Calculated properties

Q: What does PBEsol on r2SCAN+rVV10 geometries give for a rutile TiO2 supercell (16 formula units) with 1 Pb and 2 Ta substituting for Ti atoms (lowest-energy config. found, stress = 0, SG P1, ideal rutile axes, a ≤ b) (remark: not checked against measurements; the rutile cell can't hold a distortion that may lower it)?
A: The avg. Pb Born effective charge (BEC, aa component) is 3.44 e, the average Pb Born charge Z* parallel to b is 3.43 e, the average Born effective charge of Pb along the c axis is 4.62 e, the avg. O Born effective charge (BEC, aa component) is -3.02 e, the average O Born charge Z* parallel to b is -3.03 e and the average Born effective charge of O along the c axis is -3.58 e.